Simulation summary

the reaction Al(N(CH3)2)Cl2* → Al(N(CH3)2)Cl* + Cl* on Al/Ni-terminated NiAl(110) / rev-vdW-DF2 / Al–Cl distance in the transition state, breaking bond: 3.25 Å / abs(ν_imag) at the TS, rigid slab: 27 cm^-1 / Bader charge on the adsorbate in the transition state (net): -0.55 e / zero-point vibrational energy correction to the forward reaction barrier: -0.02 eV
the reaction AlClI2* → AlI2* + Cl* on Al/Ir-terminated IrAl(110) / rev-vdW-DF2 (remark: further bonds break past the saddle) / Al–Cl distance in the transition state, breaking bond: 3.19 Å / abs(ν_imag) at the TS, rigid slab: 50 cm^-1 / Bader charge on the adsorbate in the transition state (net): 0.10 e / zero-point vibrational energy correction to the forward reaction barrier: -0.01 eV
the reaction Al(N(CH3)2)3Cl* → Al(N(CH3)2)3* + Cl* on Al/Co-terminated CoAl(110) / rev-vdW-DF2 / Al–Cl distance in the transition state, breaking bond: 2.44 Å / abs(ν_imag) at the TS, rigid slab: 6 cm^-1 / Bader charge on the adsorbate in the transition state (net): -0.59 e / zero-point vibrational energy correction to the forward reaction barrier: -0.05 eV
the reaction Al(CH3)2Cl* → Al(CH3)2* + Cl* on Al-terminated θ-CuAl2(001) precovered with 6.8 CH3 per nm², 1.46 nm² cell / rev-vdW-DF2 (remark: the surface itself rearranges; the layer rearranges into a higher form than its reference, and a lower one may exist; the saddle is mainly another motion than the bond's breaking) / Al–Cl distance in the transition state, breaking bond: 3.43 Å / abs(ν_imag) at the TS, rigid slab: 94 cm^-1 / Bader charge on the adsorbate in the transition state (net): -0.94 e / zero-point vibrational energy correction to the forward reaction barrier: 0.00 eV
AlH(CH3)Cl* → AlH(CH3)* + Cl* step on the Al-terminated γ-TiAl(110) slab / rev-vdW-DF2 / Al–Cl distance in the transition state, breaking bond: 3.12 Å / abs(ν_imag) at the TS, rigid slab: 63 cm^-1 / Bader charge on the adsorbate in the transition state (net): -1.33 e / zero-point vibrational energy correction to the forward reaction barrier: -0.01 eV
bond scission of adsorbed AlHCl2 that gives AlHCl* and Cl* on ruthenium (0001) / rev-vdW-DF2 (remark: the saddle is mainly another motion than the bond's breaking) / Al–Cl distance in the transition state, breaking bond: 2.36 Å / abs(ν_imag) at the TS, rigid slab: 42 cm^-1 / Bader charge on the adsorbate in the transition state (net): 0.22 e / zero-point vibrational energy correction to the forward reaction barrier: -0.01 eV
Al(CH3CH(CH2)CH3)2Cl* → Al(CH3CH(CH2)CH3)2* + Cl* on the Al-terminated Al3Ta(110) surface / rev-vdW-DF2 / Al–Cl distance in the transition state, breaking bond: 3.85 Å / abs(ν_imag) at the TS, rigid slab: 20 cm^-1 / Bader charge on the adsorbate in the transition state (net): -1.11 e / zero-point vibrational energy correction to the forward reaction barrier: -0.01 eV
bond scission of adsorbed AlCl2 that gives AlCl* and Cl* on copper (111) / rev-vdW-DF2 / Al–Cl distance in the transition state, breaking bond: 2.84 Å / abs(ν_imag) at the TS, rigid slab: 73 cm^-1 / Bader charge on the adsorbate in the transition state (net): 0.27 e / zero-point vibrational energy correction to the forward reaction barrier: -0.02 eV
bond scission of adsorbed AlH3Cl that gives AlH3* and Cl* on tungsten (110) / rev-vdW-DF2 / Al–Cl distance in the transition state, breaking bond: 2.73 Å / abs(ν_imag) at the TS, rigid slab: 104 cm^-1 / Bader charge on the adsorbate in the transition state (net): -0.59 e / zero-point vibrational energy correction to the forward reaction barrier: -0.03 eV
AlCl* → Al* + Cl* on Mo(321) / rev-vdW-DF2 / Al–Cl distance in the transition state, breaking bond: 3.05 Å / abs(ν_imag) at the TS, rigid slab: 33 cm^-1 / Bader charge on the adsorbate in the transition state (net): -0.04 e / zero-point vibrational energy correction to the forward reaction barrier: -0.01 eV
the reaction AlCl* → Al* + Cl* on Ir(111) / rev-vdW-DF2 / Al–Cl distance in the transition state, breaking bond: 3.71 Å / abs(ν_imag) at the TS, rigid slab: 53 cm^-1 / Bader charge on the adsorbate in the transition state (net): 0.96 e / zero-point vibrational energy correction to the forward reaction barrier: -0.01 eV
AlHCl2* → AlHCl* + Cl* on Al/Sc-terminated Al3Sc(111) / rev-vdW-DF2 / Al–Cl distance in the transition state, breaking bond: 2.39 Å / abs(ν_imag) at the TS, rigid slab: 2 cm^-1 / Bader charge on the adsorbate in the transition state (net): -0.90 e / zero-point vibrational energy correction to the forward reaction barrier: -0.02 eV